According to r²SCAN, orthorhombic C4Hf3Nb (space group Cmmm, orthorhombic) has a compression modulus of 264 GPa.